Within r2SCAN+rVV10, a C atom (in C4H13N2Si; bonded to 3 H and N; one of 4 alike) of the adsorbed product of the step O-H* + SiH(NMe2)3 → O-SiH(NMe2)2* + HNMe2 on hydroxylated α-cristobalite SiO2(101) (single silanols, 4.9 OH/nm²) (θ = 0.61 nm⁻²) (remark: the product may have lower forms) is found to have a shortest bond length C-H of 1.09 Å, a longest bond length C-H of 1.10 Å, a bond length C-N of 1.47 Å and a height above the adsorbate-free surface's top heavy atom of 1.6 Å.
A C atom (bonded to 2 H and 2 C; 2.0 Å above the adsorbate-free surface's top heavy atom) of intact adsorbed HexSH on hydroxylated m-HfO2(-111) slab with 2.3 singly coordinated and 2.3 bridge-bonded OH groups per nm² of surface (θ = 0.76 nm⁻²) was studied in r2SCAN+rVV10, where its shortest bond length C-H equals 1.09 Å, its longest bond length C-H equals 1.10 Å, its shortest bond length C-C equals 1.52 Å and its longest bond length C-C equals 1.53 Å.
Within r2SCAN+rVV10, a C atom (in C2H6N; bonded to 3 H and N; C-N 1.44 Å) of the adsorbed product of the step Ta(NMe2)5 → Ta(NMe2)4* + NMe2* on Ru(0001) (clean surface) (θ = 0.99 nm⁻²) (remark: the product may have lower forms) is found to have a shortest bond length C-H of 1.09 Å, a longest bond length C-H of 1.10 Å and a height above the adsorbate-free surface's top heavy atom of 2.7 Å.